formula, symmetry, theory, remark, calculated bandgap [eV]
Ca₂LaBiO₆, C2/m, AM05, -, 1.46
Ga3AlSb4, Amm2, rVV10, doubtful: the gap is so narrow that the bands may be crossed or inverted, 0.03